crystal; case; theory; remark; net Ru GPC at 400 °C [atoms/nm²]
thermal ALD of Ru on Ru(10-15) from Ru(C6H6)(chd), then O3, then H2; doses: 10 Pa for 2 s then 100 Pa for 10 s then 100 Pa for 10 s, with 5 s purges, chd: 1,3-cyclohexadiene; a mean-field microkinetic model on r2SCAN+rVV10//rev-vdW-DF2 (worse than guessing on published processes); "this model missed its lab check; every site acts as a step edge in the model; the precursor already loosens a ligand as it lands; the model has no sink for the precursor's carbon, so any that stays limits growth; unlimited, CVD-like growth from an endless supply of gas, with solid C favoured"; 44